PBE0-D3(BJ)/SMD//B3LYP-D4 run on aqueous cleavage of the Si-N bond of Si(NH2)2(OH)-NHSiH3 (a cluster model of silicon nitride) by HO2⁻ (keeping its O-O bond), associative pathway, 3 additional explicit waters, etchant concentration 1 mol/L (remark: this method missed its lab check; ωB97M-V's Si-N barriers are far below those from measured etch rates) finished: ΔG‡(25 °C, largest rise from reactants or any earlier minimum) = 51.8 kJ/mol, per-bond log10 TST rate (rate in s⁻¹) for 1 M etchant at T = 25 °C = 3.7
ωB97M-V/C-PCM//B3LYP-D4 run on the aqueous cleavage of the Ge-F bond of [GeF5-F]²⁻ by water (helped by HF), 3 further explicit waters, etchant at 1 mol/L, an alternative to the lowest path found, dissociative path (remark: this method missed its lab check; continuum solvation is poor at so high a charge) finished: ΔG‡(25 °C, largest rise from reactants or any earlier minimum) = 87.5 kJ/mol
r²SCAN-D4/SMD//B3LYP-D4 run on aqueous cleavage of the Ge-H bond of GeH(GeH3)2-H (a cluster model of germanium) by HF2⁻ with NH4⁺, 1 M pre-complexed etchant, +3 explicit H2O, direct reaction, no adduct formed (remark: this method missed its lab check; ωB97M-V's barriers for Ge and SiGe are far above those from measured etch rates) finished: ΔG‡(25 °C, largest rise from reactants or any earlier minimum) = 120.2 kJ/mol, per-bond log10 TST rate (rate in s⁻¹) for 1 M preassociated etchant at T = 25 °C = -8.3
ωB97M-V/SMD//B3LYP-D4 run on silicon nitride wet-etch step in which H2O cleaves the Si-N bond of the model cluster Si(NH2)F2-N(SiH3)2 in aqueous solution, +3 explicit H2O, pure H2O, associative (remark: this method missed its lab check; probably overstates the barrier, as another protonated group would leave first; ωB97M-V's Si-N barriers are far below those from measured etch rates) finished: ΔG‡(25 °C, largest rise from reactants or any earlier minimum) = 51.2 kJ/mol, log10(k_Eyring/s⁻¹) per bond at 25 °C in pure water = 3.8
DLPNO-CCSD(T)/CBS//B3LYP-D4 plus ωB97M-V/SMD solvation run on aqueous cleavage of the Si-Sb bond of SiH2(OH)-SbH2 (a cluster model of antimony-doped silicon) by HF2⁻, associative pathway, 3 additional explicit waters, etchant concentration 1 mol/L (remark: this method missed its lab check; the vibrations don't confirm a saddle) finished: ΔG‡(25 °C, largest rise from reactants or any earlier minimum) = 54.8 kJ/mol, per-bond log10 TST rate (rate in s⁻¹) for 1 M etchant at T = 25 °C = 3.2
ωB97M-V/C-PCM//B3LYP-D4 run on aqueous Si-N bond scission in Si(NHSiH3)(NH2)2-NH2 (a cluster representing silicon nitride) by HF in the presence of H3O⁺, 3 extra explicit H2O, [preassociated etchant] = 1 M, associative alternative to the lowest-energy path found (remark: this method missed its lab check; ωB97M-V's Si-N barriers are far below those from measured etch rates) finished: ΔG‡(25 °C, largest rise from reactants or any earlier minimum) = 31.8 kJ/mol
ωB97M-V/SMD//B3LYP-D4 run on the aqueous cleavage of the Si-N bond of Si(NH2)2(OH)-NHSiH3 (a cluster model of silicon nitride) by OH⁻, no further explicit waters, etchant at 1 mol/L, associative path (remark: this method missed its lab check; with so few waters the separated reactants lie too high, so the etchant seems too reactive; ωB97M-V's Si-N barriers are far below those from measured etch rates) finished: ΔG‡(25 °C, largest rise from reactants or any earlier minimum) = 70.1 kJ/mol, per-bond log10 TST rate (rate in s⁻¹) for 1 M etchant at T = 25 °C = 0.5, decimal logarithm of the second-order Eyring rate coefficient per bond in dm³ mol⁻¹ s⁻¹ at 25 °C and infinite dilution = 5.7
LC-ωPBE-D3(BJ)/SMD//B3LYP-D4 run on Si–O bond-breaking reaction of the SiO2 model cluster Si(OSiH3)2(OH)-OSiH3 with HF and AcOH in water, 3 extra explicit H2O, [preassociated etchant] = 1 M, associative alternative to the lowest-energy path found (remark: this method missed its lab check) finished: ΔG‡(25 °C, largest rise from reactants or any earlier minimum) = 55.3 kJ/mol
PBE0-D3(BJ)/SMD//B3LYP-D4 run on HF-mediated Ge–Sn bond scission in the GeSn model cluster Ge(OH)3-SnH3 in water, associative pathway, 3 additional explicit waters, etchant concentration 1 mol/L (remark: this method missed its lab check) finished: ΔG‡(25 °C, largest rise from reactants or any earlier minimum) = 127.4 kJ/mol, per-bond log10 TST rate (rate in s⁻¹) for 1 M etchant at T = 25 °C = -9.5
PBE0-D3(BJ)/SMD//B3LYP-D4 run on the aqueous cleavage of the Si-N bond of Si(NHSiH3)(OSiH3)(OH)-NHSiH3 (a cluster model of silicon oxynitride) by H3PO4, 3 further explicit waters, etchant at 1 mol/L, associative path (remark: this method missed its lab check; ωB97M-V's Si-N barriers are far below those from measured etch rates) finished: ΔG‡(25 °C, largest rise from reactants or any earlier minimum) = 44.9 kJ/mol, per-bond log10 TST rate (rate in s⁻¹) for 1 M etchant at T = 25 °C = 4.9
r²SCAN-D4/SMD//B3LYP-D4 run on aqueous oxidation of the Si-H bond of Si(SiH3)(CH3)(OH)-H (a cluster model of silicon with carbon) by peracetic acid, extra explicit H2O: 3, etchant: 1 M, path: alternative to the lowest found, mechanism: one-step oxidation (remark: this method missed its lab check) finished: ΔG‡(25 °C, largest rise from reactants or any earlier minimum) = 59.5 kJ/mol
ωB97M-V/SMD//B3LYP-D4 run on reaction [Al(OH)3–NH2]⁻(aq) + HCl(aq) (Al–N cleavage, cluster model of AlN in alkali), 3 more waters included explicitly, 1 mol dm⁻³ etchant with its components already associated, metal first takes up the new ligand (remark: this method missed its lab check; the metal has fewer neighbors than in many solids, so may react far more easily than its film; the metal may hold too few waters; ωB97M-V's barriers on metals are below measured ones) finished: ΔG‡(25 °C, largest rise from reactants or any earlier minimum) = 39.6 kJ/mol, per-bond log10 TST rate (rate in s⁻¹) for 1 M preassociated etchant at T = 25 °C = 5.9